First-principles data

## InTeI (P21/c)
HSE06+D3 results
calculated least direct gap: 2.37 eV
density: 5.60 g/cm³
energy above competing phases: -24 meV/atom
experiment: density 5.07 g/cm³ (monoclinic, experimental density, not X-ray)